| Compound | Functional | Remark | Distance to the nearest Cu atom (at its lowest site) [Å] | Height above the clean surface's outermost atom (at its lowest site) [Å] | Bader charge (at its lowest site) [e] | Magnitude of its Hirshfeld spin moment (at its lowest site) [μB] |
|---|---|---|---|---|---|---|
| isolated Mo adatom on Cu(111) whose top layer contains Mg at a fraction of 1/4 | r2SCAN+rVV10 | the added element's arrangement is assumed | 2.58 | 1.41 | -0.06 | 3.94 |